First-principles data

Crystal, Case, Functional, Remark, Ga 2p binding energy relative to the average for gallium in the defect-free film [eV]
amorphous InGaZnO4, "Ga atom (neighbours O at 1.85, 1.85 and 1.90 Å; H at 1.60 Å; nearest metal Zn at 3.05 Å; 1.6 Å from the defect) at an O vacancy holding one H (charge +1; as H on metal; the missing O was bonded to 1 Ga and 2 Zn; nearest metals Ga at 1.7 Å, Zn at 2.2 Å, Zn at 2.3 Å, Ga at 3.2 Å and Ga at 3.4 Å)", LAK ΔSCF on r²SCAN geometries, "not checked against measurements; a learned potential made the glass; without the cell's charged background, about 0.2 eV higher per unit of positive charge", 0.03